According to PBEsol on rescaled r2SCAN geometries, ScAl (Pm-3m) (remark: not checked against measurements) has an area-normalised bulk conductance in the ballistic limit ([1-21] direction, 300 K) of 0.377 ×10¹⁵ S/m².
At the PBEsol on rescaled r2SCAN geometries level, Ti (P6<sub>3</sub>/mmc) (remark: not checked against measurements) shows an area-normalised bulk conductance in the ballistic limit ([0001] direction, 300 K) of 0.739 ×10¹⁵ S/m².
At the PBEsol on rescaled r2SCAN geometries level, OsSi (Pm-3m) (remark: not checked against measurements) shows an area-normalised bulk conductance in the ballistic limit ([111] direction, 300 K) of 0.486 ×10¹⁵ S/m².
At the PBEsol + non-self-consistent spin-orbit coupling on rescaled r2SCAN geometries level, Al<sub>3</sub>Ir (P6<sub>3</sub>/mmc) (remark: not checked against measurements) shows an area-normalised bulk conductance in the ballistic limit ([2-1-10] direction, 300 K) of 0.267 ×10¹⁵ S/m².
According to r2SCAN meta-GGA, PdSi (Pnma) (remark: not checked against measurements) has an area-normalised bulk conductance in the ballistic limit ([001] direction, 300 K) of 0.457 ×10¹⁵ S/m².
At the r2SCAN meta-GGA level, Al<sub>3</sub>Hf (I4/mmm) (D022 structure) (remark: not checked against measurements) shows an area-normalised bulk conductance in the ballistic limit ([001] direction, 300 K) of 0.474 ×10¹⁵ S/m².
According to PBEsol on rescaled r2SCAN geometries, HfSi<sub>2</sub> (Cmcm) (remark: not checked against measurements) has an area-normalised bulk conductance in the ballistic limit ([001] direction, 300 K) of 0.422 ×10¹⁵ S/m².